At the GGA-PBEsol level, the band of the antisymmetric Ru-Al stretch of Al bonded to eight Al and Ru (mixed with the motion of the slab's own bonds; one mode per cell) at the reacting site after the step RuCp2 → Ru(C5H5)* + C5H5* on bare Al(111) (1.1 nm² cell) (remark: the product may have lower forms) shows a mean length of the bonds involved in the stretch of 2.380 angstrom.